Simulation summary

GGA-PBE gives a sheet of Sb2Te3 (+1.5% biaxial strain in its plane) (remark: without LO-TO splitting) a highest zone-center phonon of 164 cm-1.

GGA-PBEsol predicts that Ag4Sn (space group Ccce) has a density of states within about 0.2 eV of the Fermi level of 0.388 states/eV per atom.

SevenNet-0 (machine-learned potential) gives YGaN2 (yttrium gallium nitride) (space group P4/mmm) a lowest optical phonon at the zone centre (negative if imaginary) of -237.9 cm⁻¹.

RPBE gives a sheet of MoSTe a calculated smallest direct gap of 1.341 eV.

PBE+D3(BJ) gives ordered MoS1.25Se0.75 (space group P3m1) (biaxially strained by -1.2% in the (0001) plane) an electron effective mass of 0.69 m_e.

GFN1-xTB (tight binding) gives GeSi5 (space group C2/m) (-1.5% strain along [001], no Poisson relaxation) an energy relative to the unstrained cell of 2.697 meV/atom and a uniaxial stress, positive in tension of -2.619 GPa.

MACE-MPA-0 (machine-learned potential) predicts that Ba3HfTi2O9 (barium hafnium titanium oxide) (space group Amm2) has a volume of 13.9 Å³/atom.

PET-OMat-S (machine-learned potential) gives Ge5HfN8 (space group Pm) a bulk modulus of 150 GPa.

GGA-PBE predicts that ZrTi2MoSi8 (space group C222) has a density of states within about 0.4 eV of the Fermi level of 0.348 states/eV per atom.

GGA-PBE predicts that ZnAl intermetallic (space group Cm) (biaxially strained by -1% in the (001) plane) has a density of states within about 0.2 eV of the Fermi level of 0.325 states/eV per atom, an energy relative to the unstrained cell of 1.473 meV/atom and a mean in-plane stress, positive in tension of -1.175 GPa.

GGA-PBEsol predicts that Mo2Ag2Cu intermetallic (space group I4mm) has a volume of 15.0 Å³/atom.

PET-MAD-S 1.6 (machine-learned potential) predicts that Hg2AsI (space group R3m) (remark: without LO-TO splitting) has a highest zone-center phonon of 198 cm-1.